Calculated properties

PBE0-D3(BJ)//ωB97X-D3(BJ) gives gaseous CH2Br2 (name: dibromomethane) (remark: not checked against measurements) an IE_ad (rearranged cation structure) of 9.93 eV, an EA (adiabatic, anion made up of loosely associated fragments) of 0.90 eV and an anion VDE (anion is a weakly bound complex of fragments) of 3.51 eV.

PBEsol at r2SCAN's lattice gives the H interstitial in 4H-carborundum (4H polytype, charge +1, Cs symmetry, local vibrational mode: the 2nd highest of 3, a bend or wag of H across its bond to C) (remark: may lie within the host's longitudinal optical band) a mode frequency (harmonic) of 953 1/cm.

scalar-relativistic MP2 gives an isolated neutral F–Pt atom pair (collision: head-on, energy: CM frame, electronic state: lowest found) (remark: not checked against measurements) a distance of closest approach r0 at E = 1000 eV of 0.507 angstrom and a distance of closest approach r0 at E = 3000 eV of 0.3453 angstrom.

HSE06 on r2SCAN geometries gives a Ga atom (bonded to 4 O; to 5 O without the defect; 3.13 Å from the defect) at an O vacancy (charge +2; the missing O was bonded to 2 Ga and 1 Zn; nearest metals Zn at 2.6 Å, Ga at 2.9 Å, Ga at 3.0 Å, Ga at 3.1 Å and Ga at 3.2 Å) in amorphous Ga-Zn oxide (Ga:Zn = 2:1) (remark: such values missed their lab check; a learned potential made the glass) a ⁷¹Ga C_Q of -22.1 MHz.

PBEsol predicts that the band of the Si-N stretch of NH2 bonded to Hf and Si (mixed with the motion of the slab's own bonds; 4 modes per cell) at the reacting site after the step N-HfCl3* + NH3 → N-HfCl2(NH2)* + HCl (earlier: HfCl4 binds at N-H and loses Cl as HCl) on β-phase Si3N4 (0001) surface with areal densities of 6.0 NH2/nm² and 6.0 NH/nm² (supercell cross-section 1.5 nm²) (remark: not checked against measurements; the product may have lower forms; less sure, as it couples to atoms that were held; rough, from few k-points) has an in-plane IR intensity per cell (x + y) of 680 km/mol.

r2SCAN+rVV10 predicts that an unsupported 6-cation-layer (010) slab cleaved from ferroelectric o-Hf0.5Zr0.5O2 (Pca21) (P ∥ c, alt. Hf/Zr planes, O swapped for NH on both sides, 1 per side per 27 Å²) (remark: not checked against measurements; sensitive to the arrangement of H; the k-mesh can miss a band edge) has a depth of the bulk conduction band minimum below the higher of the two surface vacuum levels of 2.32 eV and an electron affinity from the bulk CBM at the surface with the lower vacuum level of 2.29 eV.

B3LYP-D4/C-PCM predicts that the intermediate in the aqueous cleavage of the Si-O bond of Si(CH3)3-OSiH3 (a cluster model of a low-k organosilicate) by HF2⁻ (3 further explicit waters, etchant at 1 mol/L, associative path; at this point: adduct) has a Si(central)–O(leaving) bond length of 1.898 angstrom, a new Si–F bond length of 1.947 angstrom and an angle θ between the newly formed bond and the bond to the leaving group (LG) of 178 °.

transition-state theory on rev-vdW-DF2//r2SCAN+rVV10 gives the reaction Cl* + H* → HCl(g) (recombinative desorption) at neighbouring atoms of two dimers in one row (Si-Cl and Si-H) on otherwise clean Si(001)-2×1, with one Ga atom in the nearest like top site that isn't bonded to the site (2.36 nm² cell) (remark: r2SCAN+rVV10 missed its lab check on barriers; the products lie above the transition state; the saddle may be that of another motion) a log10 k (k in s⁻¹) at 400 °C of -1.0, a log10 k (k in s⁻¹) at 600 °C of 2.7, a log10 k (k in s⁻¹) at 800 °C of 5.0 and a log10 k (k in s⁻¹) at 1000 °C of 6.5.

r2SCAN on HSE06 geometries predicts that interstitial F in InGaZnO4 (P2/m) (Ga and Zn ordered in rows, charge 0, spin 1/2, about Cs symmetry, nucleus: Ga with 5 O at 1.90 to 2.00 Å, 2.0 Å from the atom with the most spin) (remark: the isotropic part lacks core polarization; in a test radical the isotropic part was over 25% off the all-electron value) has a Fermi contact term for ⁶⁹Ga of -101 MHz and an anisotropic part (A∥ − a_iso)/2 of the ⁶⁹Ga hyperfine interaction of -2.20 MHz.

rev-vdW-DF2 predicts that Al(CH3)2Cl/θ-CuAl2(001) (Al termination, Cl precoverage 8.2 nm⁻²) (cell cross-section 1.46 nm^2) (remark: this method missed its lab check on clean surfaces; the surface itself rearranges; it binds differently on the clean surface) has a ΔE_ads relative to the clean surface (positive = weaker adsorption) of 0.91 eV.

r2SCAN predicts that B incorporated on the Si sublattice in zinc-blende Ge0.5Si0.5 (F-43m) (ordered host, defect in charge state -1) has a shortest B–Ge distance around B (×4) of 2.15 angstrom and a longitudinal force constant ΦL(B–Ge) for the 4 Ge atoms nearest to B of 6.0 eV/Å².

harmonic transition-state theory on optB88-vdW//rev-vdW-DF2 predicts that CHNH2(a) → CHNH(a) + H(a) on the Si-terminated (111) face of CoSi2 (remark: the same calculation in rev-vdW-DF2 missed its lab check on barriers) has a log10 kf(200 °C) in s⁻¹ of 6.1, a log10 kf(300 °C) in s⁻¹ of 7.6, a log10 kf(400 °C) in s⁻¹ of 8.6 and a log10 kb (s⁻¹ per site, unit coverages) at 300 °C of 4.0.

r2SCAN predicts that Ce-substituted Pca2₁ Hf0.5Zr0.5O2, 6.25% of cation sites ((111) film with εxx = εyy = -3% in the film plane, one Hf15Zr15Ce2O64 SQS supercell, all polar units switched together via the tetragonal phase) (remark: the same calculation in r2SCAN+rVV10 missed its lab check; real films switch at far lower fields) has a forward intrinsic coercive field (maximum-slope estimate from the switching path) of 14.2 MV/cm and an ideal coercive field from the steepest point of the switching energy profile, backward of 7.2 MV/cm.

transition-state theory on optB88-vdW//r2SCAN+rVV10 predicts that tetrakis(dimethylamido)hafnium adsorbed on a full inhibitor layer of acetylacetone (enol) (bound by Hacac → C5H7O2* + H*; 2.6 per nm²), less one molecule per cell, on bare C54 TiSi2(001) surface (1.57 nm² periodic slab, gas held at 10 Pa) (remark: not checked against measurements; the slab has a lower form; with estimated vibrations) has a log10(θ) at adsorption-desorption equilibrium for the intact molecule, 250 °C, reactions ignored of 0.0.

r2SCAN predicts that the H interstitial in ScAl (Pm-3m) (lowest-energy site, H coordinated by 2 Al and 4 Sc, relative to gas-phase H2) (remark: not checked against measurements) has an energy of solution ΔE_sol (ZPE not included) of 0.23 eV and an E_sol (with ZPE) of 0.24 eV.

B2GP-PLYP-D3(BJ)//ωB97X-D3(BJ) gives the process HfOCl2(g) + e⁻ → HfOCl(g) + Cl⁺(g) + 2e⁻ (remark: not checked against measurements) a 0 K thermochemical threshold energy of 17.82 eV.

r2SCAN+rVV10 gives CF(ads) on clean Cu(111) (not dissociated, surface concentration 1.14E14 cm-2) a shortest bond from adsorbate C to surface Cu of 1.91 angstrom and a maximum change in C–F bond length upon adsorption of 0.039 angstrom.

r2SCAN on HSE06 geometries gives Ge incorporated on the N sublattice in GaN (gallium mononitride) (charge +1, spin 1, about C3v symmetry, nucleus: Ga with 4 N at 1.92 to 1.96 Å, 4.98 Å from the atom with the most spin, mean of 6 alike) (remark: the isotropic part lacks core polarization; in a test radical the isotropic part was over 25% off the all-electron value) a Fermi contact term for ⁶⁹Ga of 9.32 MHz and an anisotropic part (A∥ − a_iso)/2 of the ⁶⁹Ga hyperfine interaction of 2.28 MHz.

r2SCAN+rVV10 predicts that Se-substitutional I in freestanding ML 1T-PtSe2 (remark: not checked against measurements) has a q = 0 formation energy w.r.t. solid I and solid Se of 1.11 eV.

ωB97M-V/C-PCM//B3LYP-D4 predicts that the aqueous cleavage of the Si-N bond of Si(OH)2-NH in the ring Si(OH)2NH(SiH2NH) (a cluster model of silicon nitride) by HF with H3O⁺ (3 additional explicit water molecules, 1 M preassociated etchant, associative pathway) (remark: this method missed its lab check) has a Gibbs free energy of the reactant complex relative to the separated reactants at 25 °C of -13.0 kJ/mol, a free energy of the adduct intermediate relative to the isolated reactants at 25 °C of -68.6 kJ/mol, a ΔG(isolated reactants → transition state 2) for cleavage of the Si–N bond at 25 °C of -79.5 kJ/mol and a free energy of the product complex with respect to the isolated reactants at 25 °C of -156.8 kJ/mol.

r2SCAN gives pararammelsbergite (nickel diarsenide) (r2SCAN-relaxed structure, a < b < c) a ballistic conductance per unit area across the (111) plane of 0.130 ×10¹⁵ S/m².

optB88-vdW on rev-vdW-DF2 geometries predicts that an ordered monolayer of the phosphonic acid C12H27O3P (R-PO(OH)2 → RPO3H* + H*, R = dodecyl, H* on a surface anion) on bare wurtzite ZnO(10-10) (remark: not checked against measurements; a small difference, which magnifies errors; at one density or more, protons moved, so the layer isn't quite the equation's product) has a ΔE_rxn per additional molecule for a coverage change from 2.39 to 2.98 nm⁻² (exothermic if negative) of -3.9 eV.

r2SCAN gives a substitutional Ti atom in diamond (carbon) (zero net charge) a shortest Ti–C distance around Ti (×3) of 1.80 angstrom, a longitudinal force constant ΦL(Ti–C) for the 3 C atoms nearest to Ti of 32.7 eV/Å², a Ti–C distance (4th nearest C atom) of 2.06 angstrom and a bond-stretching force constant k between Ti and its 4th closest C atom of 12.9 eV/Å².

r2SCAN+rVV10//rev-vdW-DF2 predicts that the reaction Co(CH2CHCH2)* + O* → Co(CH2CHCH)* + OH* on the Co(0001) surface (remark: the same calculation in rev-vdW-DF2 missed its lab check) has an Ea relative to separately adsorbed reactants of 0.99 eV.